{"formula": "C in place of one Zr atom 1.1 Å below the Si-terminated ZrSi2(021) surface", "case": "axes c < a < b, C relaxes off the site", "xc": "rev-vdW-DF2", "remark": "metastable, as a structure with a displaced host atom lies lower", "distance from C to the nearest Zr [Å]": 2.26}